Calculated properties

The recoil ejection of TiH from the surface of TiN (100) (bare starting surface, added hydrogen coverage 5.6 nm⁻²) (9.044 eV recoil along the outward surface normal applied to TiH as a unit, bridging ligands included, 4 Ti-N and 3 H-Ti surface bonds, Ti 2.37 Å beneath the topmost atom, 0.71 nm² supercell, T = 0 K, single MD trajectory) was studied in r2SCAN molecular dynamics, where its kinetic energy of the TiH centre-of-mass motion normal to the surface after 8.8 fs equals 7.60 eV, its kinetic energy of the TiH centre-of-mass motion normal to the surface after 19.3 fs equals 6.23 eV, its kinetic energy of the TiH centre-of-mass motion normal to the surface after 29.8 fs equals 4.92 eV, its kinetic energy of the TiH centre-of-mass motion normal to the surface after 41.78 fs equals 2.99 eV, its kinetic energy of the TiH centre-of-mass motion normal to the surface after 57.89 fs equals 2.07 eV and its kinetic energy of the TiH centre-of-mass motion normal to the surface after 77.25 fs equals 1.38 eV.